Simulation summary

## α-cristobalite SiO2(101) with a single-silanol surface concentration of 4.9 × 10¹⁴ cm⁻², reaction O-SiH3* + O → O-SiH2* + OH (hydrogen abstraction by a radical; following O-H* + SiH3(NiPr2) → O-SiH3* + HNiPr2; the grafted Si is bonded to one O of the surface), 1.63 nm² supercell
rev-vdW-DF2//r2SCAN+rVV10 results
remark: not checked against measurements; no saddle was found
maximum rise in energy from any state to a later one on the full reaction and desorption profile: 0.56 eV

## F-terminated wurtzite ZnO(10-10) with 11.9 F/nm², ligand transfer F* + Ga(NMe2)3 → NMe2* + GaF(NMe2)2, which hands NMe2 to a top Zn atom (originally bonded to 4 F and 1 O), 1.34 nm² surface cell
rev-vdW-DF2//r2SCAN+rVV10 results
remark: r2SCAN+rVV10 missed its lab check on barriers; a higher saddle may lie on the way; a more strongly bound state lies off this path; the path was followed in a higher electronic state; the surface is metastable, as it has a lower form
effective activation energy E_a,eff (largest uphill climb from any state to a later one, desorption included): 1.56 eV

## near-surface diffusion of S away from the bulk in Si/Ti-terminated Ti5Si3(0001), from the preferred subsurface site in the top 2.15 Å to the preferred adsorption site, at 2.1 S atoms per nm²
RPBE on rescaled rev-vdW-DF2 geometries results
remark: not checked against measurements
E_a (overall, without ZPE): 2.51 eV

## RuAl(110) surface carrying 4.0 F atoms per nm² on its terrace, etch step *RuF3 + *F → RuF4(g) (the Ru is an adatom, and takes F from the terrace), 1.00 nm² surface cell
r2SCAN+rVV10 results
remark: not checked against measurements; r2SCAN+rVV10's magnetism here may be an artefact; the open-shell product is less sure
effective activation energy E_a,eff (largest uphill climb from any state to a later one, desorption included): 5.73 eV

## hydroxylated monoclinic HfO2(-111), with 2.3 terminal OH and 2.3 bridging OH per nm², reaction O-H* + O-Hf(OMe)3* → (O)2Hf(OMe)2* + MeOH (later ligand exchange; following O-H* + Hf(OMe)4 → O-Hf(OMe)3* + MeOH; the grafted Hf is bonded to two O of the surface), 1.31 nm² cell
RPBE//r2SCAN+rVV10 results
remark: r2SCAN+rVV10 missed its lab check on barriers; the path ends above the lowest product, and the step's own rise may be far lower
maximum uphill energy along the full pathway through desorption, from any state to any later one: 2.78 eV

## F diffusion toward the bulk at the Sc-terminated ScSi(010) surface, in the c < a < b setting, F at 1.7 atoms/nm², going from its most stable surface site to its most stable site up to 2.15 Å beneath the surface
RPBE on rescaled rev-vdW-DF2 geometries results
remark: not checked against measurements; the saddle leads to a state with a displaced host atom
E_a (overall, without ZPE): 3.70 eV

## hydroxylated α-Al2O3(0001), with 15.3 bridging OH per nm², reaction OH* + EtSH → SEt* + H2O (surface group's replacement), 1.37 nm² cell
RPBE//r2SCAN+rVV10 results
remark: not checked against measurements; a lower path may exist; the path ends above the lowest product, and the step's own rise may be far lower; the product isn't quite the equation's
maximum uphill energy along the full pathway through desorption, from any state to any later one: 2.79 eV

## GaF3(01-12) with one added GaF3 unit, ligand transfer F* + SiCl4 → Cl* + SiFCl3, which hands Cl to the added Ga atom (originally bonded to 6 F), 2.01 nm² cell
RPBE//r2SCAN+rVV10 results
remark: r2SCAN+rVV10 missed its lab check on barriers; includes a rearrangement after desorption; the barrier may be largely the molecule's release from another site
effective activation energy E_a,eff (largest uphill climb from any state to a later one, desorption included): 1.31 eV